Calculated properties

rev-vdW-DF2 gives one titanium atom incorporated on the nickel sublattice of NiSi at 0.3 Å below the Ni/Si-terminated (111) face (Ti relaxes to an off-site position, axes chosen so that b < a < c) a height of Ti above the clean surface's top atoms of -0.45 Å, a displacement of Ti from the lattice site of 1.34 Å, a distance from Ti to the nearest Si of 2.46 Å, a distance from Ti to the nearest Ni of 2.78 Å, a Bader charge of Ti of 1.17 e and a largest displacement of a host atom of 1.01 Å.
rev-vdW-DF2 gives Ti-doped Ir(100) (one substitutional dopant, site 3.8 Å below the surface) (remark: the real surface reconstructs, unlike this one) a height of Ti above the clean surface's top atoms of -3.79 Å, a displacement of Ti from the lattice site of 0.02 Å, a distance from Ti to the nearest Ir of 2.70 Å, a Bader charge of Ti of 1.43 e and a largest displacement of a host atom of 0.03 Å.